Simulation summary

At the r2SCAN level, Ti₂WVO₈ in Cm shows a computed bandgap energy of 0.00 eV.

At the rVV10 level, a nanosheet of SnGeSb₄Se₈ in C2/m (1-layer-thick film) shows a computed bandgap energy of 0.41 eV.